Calculated properties

Compound & Space group & System & Functional & Remark & Result \\
\hline
Si(110) surface with all other sites capped by H & - & band of the bend of SiH bonded to Ge and two Si (2 modes per cell) at the reacting site before the step SiH4(g) → SiH3* + H* (at two bonded surface atoms (bare Ge and bare Ge)), cell area 1.3 nm² & GGA-PBEsol & not checked against measurements & IR intensity per cell from the dynamic dipole normal to the surface 0.9 km/mol \\
parallel-oriented MoS$_2$ bilayer during a lateral shift of its top layer from AbA BcB to AbA CaC stacking & - & at 8 GPa vertical pressure, sites listed from the bottom up, capitals for anions & optB86b-vdW & the same calculation in r2SCAN+rVV10 missed its lab check; sensitive to the choice of valence shells & shear DW width (FK model) 2.00 nm \\
δ-ZnCl2(100) & - & reaction Zn(PMe3)* + 2 Cl* → Zn vacancy + ZnCl2(PMe3)(g) at a top Zn atom (originally bonded to 4 Cl), 1.82 nm² cell & ωB97M-V//r2SCAN+rVV10 & not checked against measurements & energy to desorb the etch product 2.55 eV \\
AgBiO$_3$ (silver bismuthate) & R$\bar{3}$ & relaxed using the r2SCAN functional & GGA-PBEsol & - & G/A (ballistic) across (0001) 0.0644 ×10¹⁵ S/m²; G/A (ballistic) across (10$\bar{1}$0) 0.0548 ×10¹⁵ S/m²; G/A (ballistic) across (11$\bar{2}$0) 0.0547 ×10¹⁵ S/m²; G/A (ballistic) across (10$\bar{1}$1) 0.0567 ×10¹⁵ S/m² \\
clean (001) surface of C54-type TiSi$_2$ & - & full inhibitor layer of butylphosphonic acid (bound by BuPO3H2 → PC4H10O3* + H*), surface cell area 1.57 nm², 3.8 molecules nm⁻² & r2SCAN+rVV10 & sensitive to the site; some protons have moved; the slab has a lower form & surface coverage θ from the molecules' van der Waals radii 0.98; maximum pinhole diameter 0.6 Å; mean height of the topmost atoms of the molecules above the surface 7.9 Å \\
OH-terminated amorphous Al$_2$O$_3$ (7.2 OH nm⁻²) & - & surface O atom (bonded to H and 2 Al, and to Ti of the adsorbate; donating an H bond to O; 1.4 Å below the adsorbate-free surface's top heavy atom) beside intact adsorbed TiF4, at a coverage of 0.90/nm² & r2SCAN on r2SCAN+rVV10 geometries & one small patch, and a learned potential made the glass; the surface is metastable, as it has a lower form; partly dissociated, with a bond stretched by over 18%; a bond of the surface opens & Bader effective charge of oxygen in the ground state -1.50 e; final-state Bader charge of O, including the core-hole charge -0.91 e \\
polar orthorhombic (Pca21) Hf0.5Zr0.5O2 with Te on 3.12% of the cation sites & - & stress-free, one quasi-random Zr16Hf15TeO64 cell, uniform polarization reversal with the polar and spacer layers swapping roles & HSE06 on r2SCAN+rVV10 geometries & another path to the same state is lower & calculated band gap (at the transition state) 4.54 eV \\
clean Ru(0001) surface & - & C atom (bonded to 3 H and Al, and to Ru of the surface; C-Al 2.11 Å, C-surface Ru 2.34 Å) of intact adsorbed AlMe3, at a coverage of 0.99/nm² & PBEsol ΔSCF on r2SCAN+rVV10 geometries & its lab check passed, but had no case like this; at best metastable, as a reacted form is lower & C 1s BE (vs. E$_F$, one-point calibration to experiment) 284.03 eV \\